DFT results

PuCoSbH (P3m1) by r²SCAN → valence-band hole effective mass within the ab plane 2.0 m_0, c-axis hole effective mass 3.6 m_0
C16H15NO4S (P-1) by r2SCAN+rVV10 → hole effective mass at 3 degrees from the crystallographic a direction 5.8 m_0, hole effective mass m_h* at 12° from the b* axis 26 m_0, hole effective mass at 13° from the c axis 42 m_0
Ba2ScO3F (I4mm) by r²SCAN → valence-band hole effective mass within the ab plane 1.6 m_0
CaZn3V4O12 (P-1) by r2SCAN+U → hole effective mass m_h* at 22° from the b* axis 3.6 m_0, hole effective mass at 18° from [101] 6.0 m_0, hole effective mass at 27° from the c axis 6.8 m_0